[PBEsol] Co8SiN (space group P-42m): lattice constant a = 3.402 Å, lattice constant c = 9.749 Å, density = 7.559 g/cm³, mean distance to the nearest neighbour = 1.998 Å